First-principles data

At the PET-OMat-S (machine-learned potential) level, LaNi4In in Cmmm shows a volume per atom of 16.1 A^3/atom. At the DFT-r2SCAN level, Ni3W in P63/mmc, hexagonal shows an optical reflectance for 589 nm light of 64.35 %, an Im(ñ) at 589 nm of 4.463, a real part of the complex refractive index at 193 nm of 1.136 and an Im(ñ) at 193 nm of 2.269.